DFT results

HSE06-D3(BJ)//r²SCAN+rVV10 run on amorphous Si3N4, surface groups: 4.3 NH2/nm² + 4.3 NH/nm², reaction [C6H4N3]* + MoO2Cl2 → Cl* + [C6H4N3]MoO2Cl at a full inhibitor layer of benzotriazole (bound by benzotriazole + NH2* → C6H4N3* + NH3; 3.4 per nm²), less one molecule per cell,, 1.16 nm² of surface per supercell (remark: not checked against measurements; its edge-sharing tetrahedra may be unusually reactive; one patch of a glass that a learned potential made; the slab has a lower form) finished: reaction energy (from the separated reactants to the adsorbed products) = -0.42 eV, reaction energy (from the separated reactants to the separated products) = 0.49 eV
HSE06 ΔSCF on r²SCAN geometries run on wurtzite GaN [P63mc], P on N's site next to interstitial Ga, charge +3, atom: Ga with 3 N at 1.96 to 1.98 Å, 1 P at 2.42 Å and 6 Ga at 2.43 to 2.62 Å, part of the defect (remark: such values missed their lab check, which had only other elements) finished: core-level Ga 2p binding-energy shift (relative to the perfect crystal) = 2.76 eV
PBE0-D3(BJ)//ωB97X-D3(BJ) run on gaseous iPrOH, name: isopropanol finished: vertical ionization energy = 10.20 eV, adiabatic ionization energy = 9.70 eV
DD-PBE0 on HSE06 geometries run on bixbyite indium oxide [Ia-3, cubic], In monovacancy complexed with a F substitutional on O, charge -1, spin 1/2, on the In site with 6 O at a mean 2.19 Å, about C1 symmetry, nucleus: In with 6 O at 2.11 to 2.27 Å, 2.27 Å from the atom with the most spin (remark: this charge is never the stable one; the sign means little, as η is near 1) finished: quadrupole coupling eQVzz/h of ¹¹⁵In = -202 MHz
transition-state theory on optB88-vdW//r²SCAN+rVV10 run on bare Mo(110) surface, reaction Mo(PhEt)2 → C16H19Mo* + H* (by C-H scission; Mo(PhEt)2 = bis(ethylbenzene)molybdenum), 1.12 nm² periodic slab, gas held at 10 Pa (remark: r2SCAN+rVV10 missed its lab check on sticking probabilities; a lower path may exist; a structure isn't fully relaxed; crowded by its periodic images; the adsorbed molecule has a nearly broken bond) finished: log10 of the net rate per site in s⁻¹, ignoring competing reactions (150 °C) = 4.2, log10 of the net rate per site in s⁻¹, ignoring competing reactions (250 °C) = 4.1, log10 of the net rate per site in s⁻¹, ignoring competing reactions (350 °C) = 4.1, log10 of the net rate per site in s⁻¹, ignoring competing reactions (450 °C) = 4.0
r²SCAN+rVV10 with HSE06 band edges run on aluminum antimonide, C substitutional on Sb, growth conditions chosen to minimise the dopant's formation energy, chemical potentials of 0 eV (C) and -0.09 eV (Sb) referenced to the elements (remark: not checked against measurements) finished: formation energy with Fermi level at valence band top (charge -1) = 2.45 eV, formation energy with Fermi level in mid gap = 1.57 eV
optB88-vdW//rev-vdW-DF2 run on elementary step NH(ads) + O(ads) → OH(ads) + N(ads) on Ru(0001) (remark: not checked against measurements) finished: reaction energy (each species adsorbed separately) = 0.56 eV
HSE run on low quartz (silica), H at an interstitial site complexed with a Si monovacancy, charge +1, spin 1, about C1 symmetry, nucleus: H with 1 O at 0.96 Å, part of the defect, 2.85 Å from the atom with the most spin finished: principal ¹H hyperfine value (smallest in size) = -3.67 MHz, principal ¹H hyperfine value (middle in size) = -4.27 MHz, principal ¹H hyperfine value (largest in size) = 7.55 MHz
HSE06 ΔSCF on r²SCAN+rVV10 geometries run on bare amorphous InGaZnO4, surface Zn atom (bonded to 3 O, and to N of the adsorbate; 1.6 Å below the adsorbate-free surface's top heavy atom) beside reacted trisilylamine (split into H8NSi3 (on O and Zn) and H (on Ga)), coverage 0.86 per nm² (remark: its lab check passed, but had no case like this; one small patch, and a learned potential made the glass; its calibration, in a metal, may not carry over; other products may be lower) finished: core-level Zn 2p3/2 binding energy (from the vacuum level of the adsorbate-free surface, calibrated to one measured line) = 1027.59 eV
CCSD(T)//ωB97X-D3(BJ) run on dissociative attachment of a free electron to GaHBr (gas phase, products GaBr⁻ and H) (remark: not checked against measurements) finished: thermochemical threshold energy at 0 K = 0.65 eV
LAK + Boltzmann transport with a constant mean free path run on tetragonal CaIr2Ge2 [I4/mmm, tetragonal], crystal structure from r2SCAN (remark: the same calculation in r2SCAN missed its lab check) finished: ordinary weak-field Hall coefficient at 295 K (negative if electron-like) (field along a) = 2.37 ×10⁻¹⁰ m³/C, ordinary weak-field Hall coefficient at 295 K (negative if electron-like) (field along c) = -3.15 ×10⁻¹⁰ m³/C, ordinary weak-field Hall coefficient at 295 K (negative if electron-like) (averaged over directions) = 0.535 ×10⁻¹⁰ m³/C
DFT-LDA run on layered Ruddlesden-Popper perovskite Sr4Ti3O10, (001) film clamped to the lattice of SrRuO3, space group Cmce, the ideal Ruddlesden-Popper cell's axes a ≤ b (remark: the same calculation in r2SCAN+rVV10 missed its lab check; functionals disagree on whether it's polar; its symmetry isn't settled; r2SCAN+rVV10 missed a lab check of how strain shifts anatase's soft mode) finished: soft-mode frequency along a = 59 cm-1, soft-mode frequency along b = 59 cm-1, soft-mode frequency along c = 184 cm-1, soft-mode share of the ionic permittivity along a = 0.36, soft-mode share of the ionic permittivity along b = 0.36, soft-mode share of the ionic permittivity along c = 0.30